| Crystal | Space group | Case | Theory | Static ε_r |
|---|---|---|---|---|
| CsLuSe2 | P6_3/mmc | cell parameters taken from CsLuS2 | DFT (PBEsol) | 11.8 |
| MgZn2C3N6 | C2/m | - | r2SCAN meta-GGA | 13.5 |
| K2HgSiSe4 | I-42m | - | r2SCAN meta-GGA | 11.0 |
| AcScTeO6 | P312 | - | DFT (PBEsol) | 14.1 |